First-principles data

HSE06 + spin-orbit coupling gives Zr3Ni2Pd2Sb4 (Pm, monoclinic) an undoped electrical conductivity over relaxation time along the best-conducting direction at room temperature of 56 ×10¹⁸ per Ω m s, an undoped electrical conductivity over relaxation time along the best-conducting direction at 600 K of 60 ×10¹⁸ per Ω m s, an undoped electrical conductivity over relaxation time along the best-conducting direction at 900 K of 64 ×10¹⁸ per Ω m s, an intrinsic conductivity per relaxation time σ/τ at room temperature along the second most conductive axis of 39 ×10¹⁸ per Ω m s, an intrinsic conductivity per relaxation time σ/τ at 600 K along the second most conductive axis of 39 ×10¹⁸ per Ω m s and an intrinsic conductivity per relaxation time σ/τ at 900 K along the second most conductive axis of 39 ×10¹⁸ per Ω m s.

r²SCAN + spin-orbit coupling predicts that HgCd3S4 (Pmn21, orthorhombic) has an intrinsic σ/τ along the a axis at 900 K of 0.0049 ×10¹⁸ per Ω m s, an intrinsic b-axis conductivity normalised by the relaxation time τ at 900 K of 0.0048 ×10¹⁸ per Ω m s and an intrinsic c-axis conductivity per unit relaxation time (σ_c/τ) at T = 900 K of 0.0052 ×10¹⁸ per Ω m s.

HSE06 + spin-orbit coupling predicts that Ba3Sn2 (P43212, tetragonal) has an intrinsic electrical conductivity divided by the relaxation time at 600 K of 0.010 ×10¹⁸ per Ω m s and an intrinsic electrical conductivity divided by the relaxation time at 900 K of 0.14 ×10¹⁸ per Ω m s.

r²SCAN + spin-orbit coupling predicts that SrMg2Bi2 (P-3m1, trigonal) (remark: The undoped crystal's own electrons and holes change the coefficient by 10 μV/K or more up to 10¹⁸ per cm³ at 600 K and up to 10¹⁹ at 900 K, and the second set's often at heavier doping and lower temperature too. Those values hang on the gap, and on giving electrons and holes the same relaxation time. r2SCAN usually makes a gap too narrow. HSE06 gives these bands a gap of 0.50 eV) has an intrinsic electrical conductivity divided by the relaxation time at room temperature of 1.7e-05 ×10¹⁸ per Ω m s, an intrinsic electrical conductivity divided by the relaxation time at 600 K of 0.020 ×10¹⁸ per Ω m s and an intrinsic electrical conductivity divided by the relaxation time at 900 K of 0.26 ×10¹⁸ per Ω m s.

r²SCAN + spin-orbit coupling gives BaNiO3-type BaZrSe3 (remark: The undoped crystal's own electrons and holes change the coefficient by 10 μV/K or more up to 10¹⁹ per cm³ at 300 K, up to 10²⁰ at 600 K and up to 10²⁰ at 900 K, and the second set's often at heavier doping and lower temperature too. Those values hang on the gap, and on giving electrons and holes the same relaxation time. r2SCAN can close a real gap. HSE06 gives these bands a gap of 0.02 eV) an intrinsic electrical conductivity divided by the relaxation time at room temperature of 1.2 ×10¹⁸ per Ω m s, an intrinsic electrical conductivity divided by the relaxation time at 600 K of 4.3 ×10¹⁸ per Ω m s and an intrinsic electrical conductivity divided by the relaxation time at 900 K of 9.0 ×10¹⁸ per Ω m s.

r²SCAN + spin-orbit coupling gives K2SrCdSb2 (Pmc21, orthorhombic) (remark: The undoped crystal's own electrons and holes change the coefficient by 10 μV/K or more up to 10¹⁸ per cm³ at 600 K and up to 10¹⁹ at 900 K, and the second set's often at heavier doping and lower temperature too. Those values hang on the gap, and on giving electrons and holes the same relaxation time. r2SCAN usually makes a gap too narrow. HSE06 gives these bands a gap of 0.73 eV) an intrinsic electrical conductivity divided by the relaxation time at room temperature of 1.3e-05 ×10¹⁸ per Ω m s, an intrinsic electrical conductivity divided by the relaxation time at 600 K of 0.010 ×10¹⁸ per Ω m s and an intrinsic electrical conductivity divided by the relaxation time at 900 K of 0.12 ×10¹⁸ per Ω m s.

r²SCAN + spin-orbit coupling gives rucklidgeite (PbBi2Te4) (R-3m) (remark: The undoped crystal's own electrons and holes change the coefficient by 10 μV/K or more up to 10¹⁹ per cm³ at 300 K, up to 10²⁰ at 600 K and up to 10²⁰ at 900 K, and the second set's often at heavier doping and lower temperature too. Those values hang on the gap, and on giving electrons and holes the same relaxation time. r2SCAN usually makes a gap too narrow. HSE06 gives these bands a gap of 0.11 eV) an intrinsic electrical conductivity divided by the relaxation time at room temperature of 0.42 ×10¹⁸ per Ω m s, an intrinsic electrical conductivity divided by the relaxation time at 600 K of 2.5 ×10¹⁸ per Ω m s and an intrinsic electrical conductivity divided by the relaxation time at 900 K of 5.6 ×10¹⁸ per Ω m s.

r²SCAN + spin-orbit coupling gives Cu3AsSe2S2 (C2, monoclinic) (remark: The undoped crystal's own electrons and holes change the coefficient by 10 μV/K or more up to 10²¹ per cm³ at 300 K, up to 10²¹ at 600 K and up to 10²¹ at 900 K, and the second set's often at heavier doping and lower temperature too. Those values hang on the overlap, and on giving electrons and holes the same relaxation time. r2SCAN can close a real gap. HSE06 gives these bands a gap of 0.21 eV) an intrinsic electrical conductivity divided by the relaxation time at room temperature of 28 ×10¹⁸ per Ω m s, an intrinsic electrical conductivity divided by the relaxation time at 600 K of 33 ×10¹⁸ per Ω m s and an intrinsic electrical conductivity divided by the relaxation time at 900 K of 39 ×10¹⁸ per Ω m s.

r²SCAN + spin-orbit coupling predicts that Zn2SnGeAs4 (I-4, tetragonal) (remark: The undoped crystal's own electrons and holes change the coefficient by 10 μV/K or more up to 10¹⁸ per cm³ at 600 K and up to 10¹⁹ at 900 K, and the second set's often at heavier doping and lower temperature too. Those values, of which some even have their sign reversed, hang on the gap, and on giving electrons and holes the same relaxation time. r2SCAN usually makes a gap too narrow. HSE06 gives these bands a gap of 0.82 eV) has an intrinsic electrical conductivity divided by the relaxation time at room temperature of 0.00071 ×10¹⁸ per Ω m s, an intrinsic electrical conductivity divided by the relaxation time at 600 K of 0.072 ×10¹⁸ per Ω m s and an intrinsic electrical conductivity divided by the relaxation time at 900 K of 0.40 ×10¹⁸ per Ω m s.

r²SCAN + spin-orbit coupling predicts that Zn7P10 (Fdd2, orthorhombic) has an intrinsic electrical conductivity divided by the relaxation time at 900 K of 0.00027 ×10¹⁸ per Ω m s.

r²SCAN + spin-orbit coupling gives In4S3 (Pnnm) (remark: The undoped crystal's own electrons and holes change the coefficient by 10 μV/K or more up to 10¹⁸ per cm³ at 900 K, and the second set's often at heavier doping and lower temperature too. Those values hang on the gap, and on giving electrons and holes the same relaxation time. r2SCAN usually makes a gap too narrow. HSE06 gives these bands a gap of 1.03 eV) an intrinsic electrical conductivity divided by the relaxation time at 600 K of 0.0019 ×10¹⁸ per Ω m s and an intrinsic electrical conductivity divided by the relaxation time at 900 K of 0.045 ×10¹⁸ per Ω m s.

HSE06 + spin-orbit coupling gives PtSnTe (Pca21, orthorhombic) an intrinsic c-axis conductivity per unit relaxation time (σ_c/τ) at room temperature of 0.059 ×10¹⁸ per Ω m s, an intrinsic c-axis conductivity per unit relaxation time (σ_c/τ) at T = 600 K of 1.0 ×10¹⁸ per Ω m s and an intrinsic c-axis conductivity per unit relaxation time (σ_c/τ) at T = 900 K of 3.5 ×10¹⁸ per Ω m s.

r²SCAN + spin-orbit coupling gives NaSrAs (P-62m, hexagonal) an intrinsic electrical conductivity divided by the relaxation time at 900 K of 0.00047 ×10¹⁸ per Ω m s.

r²SCAN + spin-orbit coupling predicts that Sn3GeO8 (Immm, orthorhombic) has an intrinsic electrical conductivity divided by the relaxation time at 900 K of 8.7e-05 ×10¹⁸ per Ω m s.

r²SCAN + spin-orbit coupling predicts that Cd4ZnO5 (R3m, rhombohedral) (remark: The undoped crystal's own electrons and holes change the coefficient by 10 μV/K or more up to 10¹⁹ per cm³ at 300 K, up to 10²⁰ at 600 K and up to 10²⁰ at 900 K, and the second set's often at heavier doping and lower temperature too. Those values, of which some even have their sign reversed, hang on the gap, and on giving electrons and holes the same relaxation time. r2SCAN usually makes a gap too narrow. HSE06 gives these bands a gap of 1.08 eV) has an intrinsic σ/τ along the a axis at room temperature of 0.20 ×10¹⁸ per Ω m s, an intrinsic σ/τ along the a axis at 600 K of 1.2 ×10¹⁸ per Ω m s, an intrinsic σ/τ along the a axis at 900 K of 2.7 ×10¹⁸ per Ω m s, an intrinsic c-axis conductivity per unit relaxation time (σ_c/τ) at room temperature of 0.18 ×10¹⁸ per Ω m s, an intrinsic c-axis conductivity per unit relaxation time (σ_c/τ) at T = 600 K of 1.1 ×10¹⁸ per Ω m s and an intrinsic c-axis conductivity per unit relaxation time (σ_c/τ) at T = 900 K of 2.7 ×10¹⁸ per Ω m s.

r²SCAN + spin-orbit coupling gives MgNb4O10 (P1, triclinic) (remark: The undoped crystal's own electrons and holes change the coefficient by 10 μV/K or more up to 10¹⁹ per cm³ at 600 K and up to 10²⁰ at 900 K, and the second set's often at heavier doping and lower temperature too. Those values, of which some even have their sign reversed, hang on the gap, and on giving electrons and holes the same relaxation time. r2SCAN usually makes a gap too narrow. HSE06 gives these bands a gap of 1.26 eV) an intrinsic electrical conductivity divided by the relaxation time at room temperature of 0.00013 ×10¹⁸ per Ω m s, an intrinsic electrical conductivity divided by the relaxation time at 600 K of 0.070 ×10¹⁸ per Ω m s and an intrinsic electrical conductivity divided by the relaxation time at 900 K of 0.65 ×10¹⁸ per Ω m s.